Within r²SCAN, the (10-1) facet of monoclinic NaCa$_2$OsO$_6$ (space group P2$_1$, No. 4) is found to have a surface energy of 0.91 J/m².